Simulation summary

compound; system; method; remark; result
the reaction CH3O* → CH3* + O* on N-terminated ε-TaN(10-11); -; RPBE//rev-vdW-DF2; not checked against measurements; reaction energy E_rxn, non-interacting separate adsorbates -1.55 eV
H/Si(100)-(2×1) at one H per dimer atom; reaction Si-H* + Hf(NEtMe)4 → Si-NEtMe* + HfH(NEtMe)3 (Hf(NEtMe)4 = tetrakis(ethylmethylamido)hafnium), in-plane cell area 1.18 nm²; ωB97M-V//r2SCAN+rVV10; not checked against measurements; "reaction energy to the adsorbed products, relative to the separated reactants -0.81 eV; overall reaction energy, separated reactants to separated products 0.28 eV; byproduct desorption energy, E_des 1.09 eV"
decomposition of surface-bound CH₃CH₂CH₃ to surface-bound CH₃CH₂CH₂ and hydrogen adatom on Mo(110); -; RPBE//rev-vdW-DF2; not checked against measurements; reaction energy E_rxn, non-interacting separate adsorbates -0.35 eV
the reaction CH3CO* → CH3* + CO* on Ni(111); -; optB88-vdW//rev-vdW-DF2; not checked against measurements; reaction energy E_rxn, non-interacting separate adsorbates -0.60 eV